{"formula": "amorphous SiO2 with 4.1 OH/nm²", "case": "reaction [C2H3O2]* + Ru(EtCp)2 → EtCp* + [C2H3O2]Ru(EtCp) (Ru(EtCp)2 = bis(ethylcyclopentadienyl)ruthenium) at a full inhibitor layer of acetic acid (bound by AcOH + OH* → C2H3O2* + H2O; 3.4 per nm²), 1.45 nm² cell, gas at 10 Pa", "xc": "transition-state theory on ωB97M-V//r2SCAN+rVV10", "remark": "not checked against measurements; from a constrained structure, not a true saddle; one patch of a glass that a learned potential made; the slab has a lower form; with estimated vibrations", "log10 of the net rate per site in s⁻¹, ignoring competing reactions (150 °C)": -34.4, "log10 of the net rate per site in s⁻¹, ignoring competing reactions (250 °C)": -28.4, "log10 of the net rate per site in s⁻¹, ignoring competing reactions (350 °C)": -24.4}
{"formula": "amorphous HfO2 with 6.7 OH/nm²", "case": "reaction Hf(NEtMe)4 → HfC12H32N4(H)* (in which the surface's O-H bond parts, with what it took from the surface in brackets; Hf(NEtMe)4 = tetrakis(ethylmethylamido)hafnium) at a full inhibitor layer of butanethiol (bound by BuSH + OH* → C4H9S* + H2O; 3.3 per nm²), 1.19 nm² cell, gas at 10 Pa", "xc": "transition-state theory on ωB97M-V//r2SCAN+rVV10", "remark": "not checked against measurements; from a constrained structure, not a true saddle; one patch of a glass that a learned potential made; the product can fall back, so it assumes a further step that takes 1 s; the top may be a constrained point on the way into the layer; with estimated vibrations", "log10 of the net rate per site in s⁻¹, ignoring competing reactions (150 °C)": 0.3, "log10 of the net rate per site in s⁻¹, ignoring competing reactions (250 °C)": -2.6, "log10 of the net rate per site in s⁻¹, ignoring competing reactions (350 °C)": -5.4}
{"formula": "TiN(111) fully covered by F atoms sitting where the next N layer would be", "case": "reaction Ru(tmm)(CO)3 → Ru(tmm)(CO)2* + CO (Ru(tmm)(CO)3 = tricarbonyl(trimethylenemethane)ruthenium), 0.93 nm² cell, gas at 10 Pa", "xc": "transition-state theory on rev-vdW-DF2//r2SCAN+rVV10", "remark": "this method missed its lab check on sticking probabilities; a higher saddle may lie on the way", "log10 of the net rate per site in s⁻¹, ignoring competing reactions (150 °C)": -18.6, "log10 of the net rate per site in s⁻¹, ignoring competing reactions (250 °C)": -14.8, "log10 of the net rate per site in s⁻¹, ignoring competing reactions (350 °C)": -12.3, "log10 of the net rate per site in s⁻¹, ignoring competing reactions (450 °C)": -10.4}
{"formula": "amorphous Al2O3 with 7.2 OH/nm²", "case": "reaction [C2H5S]* + Mo(CO)6 → [C2H5S]Mo(CO)5* + CO at a full inhibitor layer of ethanethiol (bound by EtSH + OH* → C2H5S* + H2O; 4.5 per nm²), less one molecule per cell,, 1.11 nm² cell, gas at 10 Pa", "xc": "transition-state theory on optB88-vdW//r2SCAN+rVV10", "remark": "not checked against measurements; one patch of a glass that a learned potential made; the slab has a lower form; with estimated vibrations", "log10 of the net rate per site in s⁻¹, ignoring competing reactions (150 °C)": -6.3, "log10 of the net rate per site in s⁻¹, ignoring competing reactions (250 °C)": -5.1, "log10 of the net rate per site in s⁻¹, ignoring competing reactions (350 °C)": -4.2}
{"formula": "bare molybdenum(110)", "case": "reaction ZnEt2 → ZnEt* + Et* (ZnEt2 = diethylzinc) at a full inhibitor layer of aniline (bound by aniline → C6H6N* + ½ H2; 2.6 per nm²), less one molecule per cell,, 1.54 nm² cell, gas at 10 Pa", "xc": "transition-state theory on rev-vdW-DF2//r2SCAN+rVV10", "remark": "not checked against measurements; from a constrained structure, not a true saddle; with estimated vibrations", "log10 of the net rate per site in s⁻¹, ignoring competing reactions (150 °C)": 4.4, "log10 of the net rate per site in s⁻¹, ignoring competing reactions (250 °C)": 4.3, "log10 of the net rate per site in s⁻¹, ignoring competing reactions (350 °C)": 3.4}
{"formula": "bare ruthenium(0001)", "case": "reaction MoCl5 → MoCl4* + Cl* at a full inhibitor layer of trimethoxy(propyl)silane (bound by Si(nPr)(OMe)3 → SiC6H15O3* + ½ H2; 1.9 per nm²), less one molecule per cell,, 1.57 nm² cell, gas at 10 Pa", "xc": "transition-state theory on r2SCAN+rVV10", "remark": "not checked against measurements; other bonds change too; the product can fall back, so it assumes a further step that takes 1 s; with estimated vibrations", "log10 of the net rate per site in s⁻¹, ignoring competing reactions (250 °C)": 4.0, "log10 of the net rate per site in s⁻¹, ignoring competing reactions (400 °C)": 3.5, "log10 of the net rate per site in s⁻¹, ignoring competing reactions (550 °C)": 3.0}
{"formula": "H-passivated Si(100)-2×1 with each dimer atom bonded to one H", "case": "reaction Si-H* + GeH4 → Si-GeH3* + H2, 1.18 nm² cell, gas at 10 Pa", "xc": "transition-state theory on r2SCAN+rVV10", "remark": "this method missed its lab check on sticking probabilities; a lower path may exist; an upper limit; with estimated vibrations", "log10 of the net rate per site in s⁻¹, ignoring competing reactions (150 °C)": -23.3, "log10 of the net rate per site in s⁻¹, ignoring competing reactions (250 °C)": -18.4, "log10 of the net rate per site in s⁻¹, ignoring competing reactions (350 °C)": -15.1, "log10 of the net rate per site in s⁻¹, ignoring competing reactions (450 °C)": -12.6}
{"formula": "Cu(100), with half a layer of Cl in fourfold hollows (c(2×2))", "case": "reaction SiMe3(NMe2) → C5H14NSi* + H* (by C-H scission, with the H going to the surface's Cl; SiMe3(NMe2) = (dimethylamino)trimethylsilane), 1.01 nm² cell, gas at 10 Pa", "xc": "transition-state theory on r2SCAN+rVV10", "remark": "this method missed its lab check on sticking probabilities; a by-product's leaving isn't counted; the product can fall back, so it assumes a further step that takes 1 s; with estimated vibrations", "log10 of the net rate per site in s⁻¹, ignoring competing reactions (150 °C)": -25.2, "log10 of the net rate per site in s⁻¹, ignoring competing reactions (250 °C)": -23.0, "log10 of the net rate per site in s⁻¹, ignoring competing reactions (350 °C)": -21.5, "log10 of the net rate per site in s⁻¹, ignoring competing reactions (450 °C)": -20.4}
{"formula": "a-Si3N4 with 4.3 NH2/nm² and 4.3 NH/nm²", "case": "reaction N-[C4H8O]* + HfCp2Me2 → N-Hf(C5H5)2Me* + [C4H8O]Me* (HfCp2Me2 = bis(cyclopentadienyl)dimethylhafnium) at a full inhibitor layer of butanal (bound by butanal → C4H8O*; 0.9 per nm²), 1.16 nm² cell, gas at 10 Pa", "xc": "transition-state theory on HSE06-D3(BJ)//r2SCAN+rVV10", "remark": "not checked against measurements; a structure isn't fully relaxed; from a constrained structure, not a true saddle; its edge-sharing tetrahedra may be unusually reactive; one patch of a glass that a learned potential made; the final products' energy is unknown; the slab has a lower form; with estimated vibrations", "log10 of the net rate per site in s⁻¹, ignoring competing reactions (150 °C)": -48.3, "log10 of the net rate per site in s⁻¹, ignoring competing reactions (250 °C)": -39.6, "log10 of the net rate per site in s⁻¹, ignoring competing reactions (350 °C)": -33.7}
{"formula": "bare Pnma-NiSi(010) (b < a, c)", "case": "reaction aniline → NHPh* + H* (by N-H scission), 1.13 nm² cell, gas at 10 Pa", "xc": "transition-state theory on optB88-vdW//r2SCAN+rVV10", "remark": "r2SCAN+rVV10 missed its lab check on sticking probabilities; assumes that the H is carried off; the slab has a lower form", "log10 of the net rate per site in s⁻¹, ignoring competing reactions (150 °C)": 3.9, "log10 of the net rate per site in s⁻¹, ignoring competing reactions (250 °C)": 4.4, "log10 of the net rate per site in s⁻¹, ignoring competing reactions (350 °C)": 4.3, "log10 of the net rate per site in s⁻¹, ignoring competing reactions (450 °C)": 4.0}
{"formula": "Cu2O(100) with 5.6 bridging OH per nm² (a model of copper's native oxide)", "case": "reaction O-H* + Ru(C6H6)(chd) → O-Ru(C6H6)(chd·H)* (Ru(C6H6)(chd) = (benzene)(1,3-cyclohexadiene)ruthenium), 1.43 nm² cell, gas at 10 Pa", "xc": "transition-state theory on r2SCAN+rVV10", "remark": "this method missed its lab check on sticking probabilities; a lower path may exist; the product can fall back, so it assumes a further step that takes 1 s; with estimated vibrations", "log10 of the net rate per site in s⁻¹, ignoring competing reactions (150 °C)": -9.2, "log10 of the net rate per site in s⁻¹, ignoring competing reactions (250 °C)": -10.1, "log10 of the net rate per site in s⁻¹, ignoring competing reactions (350 °C)": -10.6, "log10 of the net rate per site in s⁻¹, ignoring competing reactions (450 °C)": -10.9}
{"formula": "amorphous InGaZnO4 with 6.9 OH/nm²", "case": "reaction O-H* + HfCl4 → O-HfCl3* + HCl at a full inhibitor layer of butanethiol (bound by BuSH + OH* → C4H9S* + H2O; 5.2 per nm²), less one molecule per cell,, 1.16 nm² cell, gas at 10 Pa", "xc": "transition-state theory on HSE06-D3(BJ)//r2SCAN+rVV10", "remark": "not checked against measurements; from a constrained structure, not a true saddle; one patch of a glass that a learned potential made; the separated products may be too high; the slab has a lower form; the true top may be higher; with estimated vibrations", "log10 of the net rate per site in s⁻¹, ignoring competing reactions (150 °C)": 2.9, "log10 of the net rate per site in s⁻¹, ignoring competing reactions (250 °C)": 2.0, "log10 of the net rate per site in s⁻¹, ignoring competing reactions (350 °C)": 1.4}